Computed values

DFT-r2SCAN run on Ga6P2AsSb3 [P3m1], Si substituting for Sb (site 2 of 3), 1 in 9 (remark: doubtful) finished: substitution energy = 0.4 eV
DFT (LDA) run on AuPt₂CaO₆ [C2/m, No. 12] finished: density of states within about 0.4 eV of the Fermi level = 0.287 states/eV per atom
DFT-r2SCAN run on Cu₁₃Au₂ (0 1 0) surface [P-1, No. 2], 10.8 Å film finished: density of states within about 0.2 eV of the Fermi level = 0.284 states/eV per atom
SG4 run on LaCaSe₂ [P4/mmm, No. 123] finished: density of states within about 0.4 eV of the Fermi level = 0.371 states/eV per atom
CAM-B3LYP run on zinc-blende SiGe [F-43m, No. 216], rhenium-for-silicon substitution (Re_Si), 1 in 27 finished: net spin moment of the cell = 1 μB, largest spin moment on one atom = 0.931 μB
SCAN0 run on NiPO₄ [I4₁md, No. 109] finished: calculated band gap = 2.7 eV
DFT-r2SCAN run on Cu₂Ru₆Ti₇Ta [C2/m, No. 12], far pair finished: shortest distance between the two Ta atoms = 5.332 Å
HSEsol run on Ga2Al6As5Sb3 [Cm] finished: calculated widest gap near the Fermi level = 1.188 eV, calculated gap between filled and empty levels = 1.188 eV
DFT-r2SCAN run on Al₇As₅Sb₂ [Imm2, No. 44], germanium-for-arsenic substitution (Ge_As) (site 2 of 3), 20% Ge finished: lattice constant a = 4.030 Å, lattice constant b = 29.12 Å, lattice constant c = 5.915 Å, mean distance from the doped site to its 4 nearest neighbours = 2.514 Å, change in volume per atom = 0.636 %
rVV10 run on Sn₂Ti₂TaSe₁₀ [P3m1, No. 156], neutral titanium vacancy defect (v_Ti) (site 1 of 2), 45-atom cell, from the pure elements finished: formation energy = 4.4 eV
DFT-r2SCAN run on MoTiN (1 1 0) surface [I4₁md, No. 109], 4.4 Å film finished: mean distance to the nearest neighbour = 1.960 Å, distance between the film's outermost nuclei = 2.972 Å, shortest distance between two atoms = 1.878 Å
DFT-r2SCAN run on NiTiSrAs₂ (1 0 0) surface [I-4m2, No. 119], 3.9 Å film finished: electron affinity = 3.3 eV
DFT-r2SCAN run on Zr₂N₂Te [P-3m1, No. 164], niobium-for-zirconium substitution (Nb_Zr), 1 in 12 finished: density of states within about 0.4 eV of the Fermi level = 0.142 states/eV per atom
r2SCAN+D3(BJ) run on Rh₄Mg₈Ca [C2/m, No. 12], neutral interstitial rhodium (Rhᵢ), 26-atom cell finished: density of states within about 0.4 eV of the Fermi level = 0.491 states/eV per atom
DFT-HSE06 run on BaSr2GaO4F [I4/mcm] finished: calculated widest gap near the Fermi level = 5.726 eV, calculated gap between filled and empty levels = 5.726 eV
DFT-PBEsol run on Co₇V₃ [C2/m, No. 12], chromium-for-vanadium substitution (Cr_V) (next to 12 Co), 1 in 9 finished: lattice constant a = 12.67 Å, lattice constant b = 3.482 Å, lattice constant c = 4.915 Å, mean distance from the doped site to its 12 nearest neighbours = 2.448 Å, change in volume per atom = -0.379 %
DFT-HSE06 run on La4YIn5 [P4/mmm], (101) surface, 11.2 Å film finished: work function = 3.1 eV
DFT (LDA) run on SnCdAg₂Te₄ [Fmm2, No. 42] finished: calculated band gap = 0.0 eV
DFT-r2SCAN run on AlTi₅ [Cmmm, No. 65] finished: lattice constant a = 4.073 Å, lattice constant b = 12.26 Å, lattice constant c = 4.052 Å, density = 4.373 g/cm³, mean distance to the nearest neighbour = 2.868 Å, mean distance from Al to its 12 nearest neighbours = 2.872 Å
SOGGA run on IrPTe [Pmn21], (010) surface, 4.9 Å film finished: surface energy = 1.5 J/m2
mBEEF run on YNiCuSi2 [I-4m2], neutral Si vacancy, 25-atom cell finished: density of states within about 0.4 eV of the Fermi level = 0.453 states/eV per atom
optB86b-vdW run on CuIr₅MoW₅ [Pm, No. 6], neutral tungsten vacancy defect (v_W) (site 1 of 5), 24-atom cell, from the pure elements (remark: doubtful: it includes the strain energy of another functional's geometry) finished: formation energy = 3.2 eV
PET-OMat-S (machine-learned potential) run on HfTiB4 [I-4m2], Ag substituting for Ti, 1 in 9 finished: substitution energy = 6.2 eV
DFT-PBEsol run on Sn₂IrEu (0 0 1) surface [Cmcm, No. 63], 7.5 Å film finished: surface energy = 1.1 J/m2